Simulation summary

a free-standing (100) film of 6 cation layers cut from antipolar orthorhombic (Pbca) ZrO2, indexed on a 10.1 × 5.3 × 5.1 Å cell, 2×1 cell, bare
functional: HSE06 on r2SCAN+rVV10 geometries
remark: this method missed its lab check; the k-mesh can miss a band edge
depth of the bulk valence band maximum below the average of the two surface vacuum levels: 8.99 eV

a free-standing (101) film of 8 cation layers cut from polar orthorhombic (Pca21) HfO2, polar axis c, with 1 H2O taken up on each face and 1 × (H⁺ taken off on the positive face and H⁺ added on the negative face) per 36 Å² cell
functional: one-shot HSE06 on r2SCAN+rVV10 orbitals and geometries
remark: this method missed its lab check; sensitive to the arrangement of H; the k-mesh can miss a band edge
E$_{vac}$ − E$_{VBM}$(bulk) at the positive polar surface: 7.12 eV
bulk-referenced ionization potential of the negatively polarized surface: 7.38 eV

a free-standing (100) film of 6 cation layers cut from polar orthorhombic (Pca21) Hf0.5Zr0.5O2, polar axis c, Hf and Zr in alternate planes, with 1 NH3 taken up on each face per 26 Å² cell
functional: r2SCAN+rVV10
remark: not checked against measurements; sensitive to the arrangement of H; the k-mesh can miss a band edge
IP of the P+ surface: 5.76 eV
ionization potential (IP) of the negative polar face: 5.99 eV
E$_{vac}$ − E$_{CBM}$ at the positive polar face: 2.02 eV
electron affinity χ of the negatively poled surface: 2.25 eV
theoretical E$_{gap}$ (counting any surface states): 3.74 eV